HSE predicts that InB₃Sb₂As₂ in No. 38 (-4.5% (001) biaxial strain) has a density of states within about 0.2 eV of the Fermi level of 0.159 states/eV per atom, an energy relative to the unstrained cell of 43.46 meV/atom and a mean in-plane stress, positive in tension of -8.773 GPa.
PET-OMat-S (machine-learned potential) predicts that Mg3RhCu2 in P-3m1 has a bulk modulus of 84 GPa.
AM05 gives ordered Sc₀.₅Al₀.₅N in No. 115 (+2% (110) biaxial strain) a volume of 12.4 Å³/atom.
BEEF-vdW predicts that MgZn₂Se₃ in No. 115 has a volume of 25.1 Å³/atom.
SevenNet-l3i5+D3(BJ) (machine-learned potential) gives ordered Rb₀.₆Li₀.₄I in No. 71 a lowest optical phonon at the zone centre (negative if imaginary) of 23.70 cm⁻¹.
GGA-PBEsol gives Sr₂Sc₂Si₂O in No. 139 a shear modulus (Hill average) of 47.21 GPa, a Young's modulus (Hill average) of 113.3 GPa, an elastic constant C11 of 148.1 GPa, an elastic constant C12 of 52.35 GPa, an elastic constant C13 of 25.50 GPa and an elastic constant C33 of 89.41 GPa.
HSE predicts that ordered CdSn₀.₅Si₀.₅As₂ in No. 82 has a calculated band gap of 0.88 eV.
HSE12s predicts that Y2GaSi2 in Immm has a lowest optical phonon at the zone centre (negative if imaginary) of 115.7 cm⁻¹.
PET-OMAD-S (machine-learned potential) predicts that MgAl₂HfN₄ in No. 10 has a volume of 9.6 Å³/atom.
r²SCAN predicts that CsAgH₃ in No. 139 has a lowest optical phonon at the zone centre (negative if imaginary) of 49.48 cm⁻¹.
GGA-PBEsol predicts that Sr2ZnCuAs2 in P-6m2 has a bulk modulus of 57 GPa.
GGA-PBEsol predicts that Al3P2Sb in Imm2 has a volume of 23.0 Å³/atom.